Calculated properties

At the PBE0-D3(BJ)//ωB97X-D3(BJ) level, the gas-phase dissociative electron attachment e⁻ + ZrF2(NMe2)2 → ZrF2(NMe2)⁻ + NMe2 (remark: not checked against measurements) shows a 0 K thermochemical threshold energy of 3.14 eV. At the rev-vdW-DF2 level, one Mg atom on free-standing monolayer 1H-NbS2 with two S vacancies, one in each face and as close as they can be (where it lands) shows an atoms-in-molecules (AIM) charge on Mg of 1.31 e, a Hirshfeld magnetic moment of Mg of 0.00 μB, a net spin moment of 0 μB, a shortest Mg-S distance of 2.54 Å and a shortest Mg-Nb distance of 2.90 Å. According to harmonic transition-state theory on optB88-vdW//rev-vdW-DF2, the reaction CHCHCHO* + O* → CCHCHO* + OH* on Cu(111) (remark: the same calculation in rev-vdW-DF2 missed its lab check on barriers) has a log10(kf/s⁻¹) at 200 °C, per site at unit coverages of 4.0, a log10(kf/s⁻¹) at 300 °C, per site at unit coverages of 5.6, a log10(kf/s⁻¹) at 400 °C, per site at unit coverages of 6.8 and a log10 of the reverse rate constant in s⁻¹ at 300 °C, per site at unit coverages of 3.7. At the PBE0-D3(BJ)/SMD//B3LYP-D4 level, the aqueous Si(OSiH₃)(OH)₂-OSiH₃ + H₂F₃⁻ reaction (Si–O cleavage, SiO₂ cluster model) (3 additional explicit water molecules, 1 M etchant, associative mechanism) (remark: this method missed its lab check) shows an effective activation Gibbs energy at 25 °C (maximum rise above the lowest preceding minimum, reactants included) of 57.6 kJ mol⁻¹ and a log₁₀(k_TST/s⁻¹) per bond (25 °C, [etchant] = 1 M) of 2.7. At the r2SCAN+rVV10 level, a free-standing (001) film of 6 cation layers cut from monoclinic (P21/c) HfO2 (with 1 NH3 taken up on each face per 26 Å² cell) (remark: not checked against measurements) shows a σ_surf along the 5.09 Å cell vector (tension-positive convention) of 0.68 N/m, a transverse surface stress (90° to the 5.09 Å cell axis, tensile > 0) of 0.26 N/m and an absolute off-diagonal component of the surface stress tensor, with one axis along the 5.09 Å cell edge of 0.93 N/m. According to HSE06+rVV10 on r2SCAN+rVV10 geometries, one Ti atom on free-standing monolayer h-BN with a single B vacancy whose 3 rim atoms are replaced by O (remark: the same calculation in r2SCAN+rVV10 missed its lab check) has an adsorption energy at the most stable site, relative to the isolated atom (positive = bound) of 0.98 eV, a transition-state energy for penetration relative to the free atom of 0.79 eV, an energy relative to an adatom on the pristine sheet at its deepest site of -0.28 eV and a relative energy of the pass-through transition state (zero: adatom on pristine sheet) of 1.49 eV. According to HSE06 on r2SCAN geometries, a Zn atom (bonded to 4 O; 3.11 Å from the defect) at interstitial H (charge -1; as H on metal; nearest metals Zn at 1.6 Å, Zn at 1.6 Å, In at 2.7 Å, Zn at 3.1 Å and Zn at 3.2 Å) in amorphous In-Ga-Zn-O (In:Ga:Zn = 1:3:6) (remark: such values missed their lab check; a learned potential made the glass; usually not the lowest form at this charge; includes a lasting rearrangement of the glass) has a ⁶⁷Zn NMR quadrupolar coupling parameter C_Q of 12.4 MHz. At the r2SCAN-D4//PBE0-D3(BJ) level, the gas-phase reaction BH2(OSiMe3) → BH + SiMe3(OH) (remark: not checked against measurements; the saddle lies below the separated products) shows a single-step barrier height in enthalpy at 298 K of 452.1 kJ mol⁻¹. At the rev-vdW-DF2//r2SCAN+rVV10 level, the reaction N-H* + MoO2(acac)2 → N-MoO2(acac)* + Hacac (MoO2(acac)2 = bis(acetylacetonato)dioxomolybdenum) at a full inhibitor layer of acetic acid (bound by AcOH + NH2* → C2H3O2* + NH3; 4.3 per nm²) on NH₂/NH-terminated amorphous Si₃N₄ (4.3 NH₂/nm², 4.3 NH/nm²) (supercell area of 1.16 nm²) (remark: not checked against measurements; an unconfirmed saddle; its edge-sharing tetrahedra may be unusually reactive; one patch of a glass that a learned potential made; the slab has a lower form) shows a ΔETS (vs. separated reactants) of 1.21 eV, an ETS − EIS, with the adsorbed state as initial state (IS) of 2.08 eV and a transition-state energy difference between the inhibited and uninhibited surfaces (inhibited − uninhibited, each at its best site) of 1.54 eV. At the HSE06 level, the Ga-Zn pair (Ga_Zn–Zn_Ga) in monoclinic InGaZnO₄ (space group P2/m) (chemically ordered cations, lowest-energy relaxed structure in each charge state) (remark: the supercell may bias an open shell's anisotropy; not checked against measurements) shows a ΔEf (q = +1, EF = E_VBM) at a hydrostatic volume change ΔV/V0 = -1.5% of 64 meV, a ΔEf (q = +1, EF = E_VBM) at a hydrostatic volume change ΔV/V0 = +1.5% of -69 meV, a change in defect formation energy at -2% biaxial strain in the (001) plane for charge state +1, with the Fermi level at the VBM of -131 meV, a change in defect formation energy at +2% biaxial strain in the (001) plane for charge state +1, with the Fermi level at the VBM of 89 meV, a change in defect formation energy at -1% strain under uniaxial stress along [100], charge state +1, Fermi level at the VBM of -14 meV and a change in defect formation energy at +1% strain under uniaxial stress along [100], charge state +1, Fermi level at the VBM of 12 meV. According to rev-vdW-DF2, Mo(C₆H₆)₂ on NH/Mo(110) at a precoverage of 4.6 NH/nm² (A = 1.75 nm²) (remark: this method missed its lab check on clean surfaces) has an adsorption energy E_ads (negative = bound) of -1.46 eV and a ΔΔE_ads vs. clean surface (positive = weaker binding) of 0.57 eV. According to r2SCAN, an O atom (bonded to 2 In and 2 Zn; 3.80 Å from the defect) at an O vacancy holding two H (charge +2; as one H on metal and a hydroxyl; the missing O was bonded to 2 In and 2 Zn; nearest metals Zn at 1.9 Å, In at 2.2 Å, In at 2.2 Å, Zn at 2.6 Å and Zn at 3.5 Å) in amorphous In-Ga-Zn-O (In:Ga:Zn = 2:1:1) (remark: such values missed their lab check; a learned potential made the glass) has a C_Q (e²qQ/h) of ¹⁷O of 2.92 MHz and a quadrupole asymmetry parameter η of 0.35.